Relaxed structures from a DFT study of the aqueous equilibrium [Ir(H2O)6]³⁺ + CH2N5⁻ ⇌ [Ir(CH3N5)(OH)(H2O)4]²⁺ + H2O; ligand, in any protonation state: 5-aminotetrazolate

They can include metastable forms and fragments. Learned potentials proposed many of the starting structures.

A dissolved species (1 C, 12 H, 1 Ir, 5 N and 5 O atoms, charge +2, singlet), relaxed in B3LYP-D4 in a continuum of water:
24
pbc="F F F"
Ir 0.404 0.371 0.683
N -1.124 0.284 -2.428
C -0.962 -0.854 -1.772
N -0.411 -1 -0.549
N -0.423 -2.317 -0.24
N -0.945 -2.988 -1.187
N -1.291 -2.108 -2.153
H -1.569 0.3 -3.34
H -0.834 1.142 -1.923
O 1.227 1.785 1.997
O 1.096 -1.234 1.895
O 2.154 0.261 -0.412
O -0.133 1.926 -0.477
O -1.348 0.444 1.777
H -1.733 -2.418 -3.019
H 2.145 1.596 2.261
H 1.244 2.67 1.587
H 0.832 -1.155 2.829
H 0.716 -2.079 1.578
H 2.317 1.075 -0.925
H 2.947 0.126 0.139
H -0.84 2.413 -0.026
H -2.138 0.63 1.236
H -1.333 1.132 2.468

A dissolved species (1 C, 12 H, 1 Ir, 5 N and 5 O atoms, charge +2, singlet), relaxed in B3LYP-D4 in a continuum of water:
24
pbc="F F F"
Ir 0.393 -0.054 0.649
N -1.442 -1.105 -2.088
C -1.131 0.265 -2.002
N -0.423 0.782 -0.983
N -0.307 2.094 -1.216
N -0.931 2.361 -2.326
N -1.457 1.241 -2.843
H -0.888 -1.561 -2.821
H -2.429 -1.242 -2.326
O 1.36 1.753 0.975
O -0.514 -1.863 0.267
O -1.236 0.519 1.776
O 1.233 -0.877 2.393
O 1.992 -0.667 -0.501
H 1.199 2.122 1.864
H 0.993 2.403 0.332
H -1.206 -2.068 0.923
H -0.985 -1.753 -0.64
H -1.056 0.506 2.735
H -1.566 1.415 1.577
H 2.155 -0.603 2.551
H 1.241 -1.852 2.397
H 2.185 -1.619 -0.41
H 2.82 -0.2 -0.283

A dissolved species (1 C, 12 H, 1 Ir, 5 N and 5 O atoms, charge +2, singlet), relaxed in B3LYP-D4 in a continuum of water:
24
pbc="F F F"
Ir 0.434 0.156 0.742
N -2.126 -1.124 -1.215
C -1.131 -0.489 -1.813
N -0.071 0.086 -1.206
N 0.721 0.618 -2.166
N 0.219 0.412 -3.317
N -0.932 -0.271 -3.132
H -2.895 -1.511 -1.754
H -2.096 -1.139 -0.179
O -1.273 -0.719 1.352
O 2.303 0.979 0.145
O 1.244 -1.737 0.567
O -0.357 2.059 0.893
O 0.959 0.275 2.771
H -1.516 -0.551 -3.921
H -1.802 -0.06 1.829
H 2.503 1.833 0.568
H 2.291 1.152 -0.818
H 0.742 -2.399 1.077
H 2.164 -1.793 0.885
H -1.286 2.122 0.602
H -0.344 2.401 1.807
H 0.379 -0.289 3.316
H 1.87 -0.01 2.968

A dissolved species (1 C, 12 H, 1 Ir, 5 N and 5 O atoms, charge +2, singlet), relaxed in B3LYP-D4 in a continuum of water:
24
pbc="F F F"
Ir 0.071 -0.01 -0.759
N 0.945 -0.477 2.562
C -0.349 0.008 2.289
N -0.789 0.23 1.039
N -2.045 0.676 1.142
N -2.35 0.728 2.407
N -1.314 0.318 3.15
H 0.905 -1.418 2.966
H 1.425 0.122 3.24
O 1.871 -0.54 0.089
O 0.943 -0.214 -2.662
O -0.476 -1.999 -0.715
O -1.771 0.445 -1.597
O 0.665 1.966 -0.764
H 2.565 0.12 -0.088
H 1.711 -0.541 1.106
H 1.704 -0.823 -2.681
H 0.325 -0.538 -3.342
H -1.109 -2.239 -1.417
H 0.281 -2.606 -0.814
H -1.74 1.196 -2.219
H -2.37 0.716 -0.862
H 0.902 2.289 -1.653
H 0.001 2.592 -0.418

A dissolved species with 12 outer waters (1 C, 36 H, 1 Ir, 5 N and 17 O atoms, charge +2, singlet), relaxed in B3LYP-D4 in a continuum of water:
60
pbc="F F F"
Ir -0.151 -0.229 0.342
N -1.73 -0.482 -2.806
C -1.931 -1.429 -1.876
N -1.407 -1.472 -0.638
N -1.926 -2.556 -0.014
N -2.725 -3.17 -0.799
N -2.749 -2.494 -1.962
H -2.007 -0.695 -3.773
H -0.881 0.073 -2.654
O 1.096 1.058 1.442
O -0.533 -1.299 2.105
O 1.397 -1.557 -0.031
O 0.373 0.798 -1.348
O -1.763 0.997 0.738
H -3.326 -2.807 -2.792
H 1.535 0.528 2.166
H 1.829 1.389 0.857
H -0.848 -0.71 2.877
H -1.21 -1.983 1.948
H 1.559 -1.592 -1.016
H 2.277 -1.269 0.353
H -0.134 1.623 -1.395
H -2.172 1.408 -0.077
H -1.543 1.722 1.391
O -4.068 -3.165 -4.229
H -3.677 -2.459 -4.798
H -5.023 -2.995 -4.226
O 1.657 -1.205 -2.667
H 1.263 -0.328 -2.455
H 2.57 -1.02 -2.936
O -0.912 2.627 2.615
H 0.013 2.494 2.337
H -1.065 3.599 2.712
O -1.471 5.281 2.93
H -0.842 5.758 3.495
H -1.486 5.786 2.102
O 3.756 -0.696 0.842
H 3.708 0.152 0.354
H 4.523 -1.2 0.475
O -2.695 -1.14 -5.506
H -3.215 -0.447 -5.943
H -2.057 -1.432 -6.178
O 2.819 1.575 -0.543
H 3.06 2.48 -0.791
H 1.981 1.355 -1.039
O 1.131 0.128 5.562
H 1.436 0.982 5.905
H 1.719 -0.067 4.802
O 5.851 -2.185 -0.1
H 5.604 -2.733 -0.862
H 6.605 -1.659 -0.413
O -2.958 1.892 -1.462
H -2.712 1.185 -2.092
H -2.594 2.705 -1.845
O 2.249 -0.655 3.13
H 1.608 -1.358 2.928
H 2.976 -0.776 2.477
O -1.194 0.264 4.062
H -0.407 0.245 4.659
H -1.18 1.161 3.662
